{"formula": "Mn-Co-Ga compound MnCo3Ga4", "sg": "#123", "xc": "DFT (r2SCAN)", "EFG Vzz (Mn) [×10²¹ V/m²]": 2.80, "Mn quadrupolar asymmetry parameter ηQ": 0.00, "magnitude of e²qQ/h at the Mn site [MHz]": 22.4, "highest nuclear quadrupole resonance frequency of manganese [MHz]": 6.71}
{"formula": "Zr-Ni-In compound ZrNi4In", "sg": "#216", "xc": "DFT (r2SCAN)", "magnetization [T]": 0.033, "spin polarisation P(EF) [%]": 19}